When helium in an interstitial position in BaLaMgO6Ru (space group I-4) is calculated with r2SCAN, the binding energy Eb of one inserted He atom is -1.65 eV, the relaxation volume of one He interstitial is 7.1 Å^3 and the change in total cell magnetisation on addition of one helium atom is 0.00 μB.

We ran r2SCAN on Sc2SbAs (space group R-3m) and found that its bulk elastic modulus is 80 GPa.

We ran r2SCAN on the neutral magnesium vacancy in Mg2RhTe3 (space group P63/mmc) and found that its total magnetic moment change ΔM upon vacancy formation is -2.91 μB.

We ran r2SCAN+rVV10 on half-Heusler LiMgSb(110) and found that its VBM depth below vacuum is 4.62 eV.

When Cs2Ir5O10 (space group Amm2) is calculated with r2SCAN, the bulk elastic modulus is 55 GPa.

When Hf3O20Sn7(001) (space group P2/m) is calculated with r2SCAN, the surface formation energy is 1.48 J m-2.

We ran r2SCAN+D4 on PtGaGeSe6 (space group Cm) and found that its formation energy from the elements is -0.34 eV atom⁻¹.

We ran G₀W₀@r2SCAN (with r2SCAN's spin-orbit coupling added) on BaClO3V (space group Pnma) and found that its calculated minimum direct band gap (G0W0+SOC) is 4.73 eV and its calculated G₀W₀+SOC gap difference Eg(direct) − Eg(fundamental) is 0.06 eV.